DFT results

| Compound | System | lab value | Theory | Calculated Eg^dir [eV] |
|---|---|---|---|---|
| 6H-carborundum | sheared by +1.8% between the [11-20] and [0001] axes | unstrained SiC (cubic, F-43m): smallest direct gap = 6.0 eV (300 K) | PBE | 3.111 |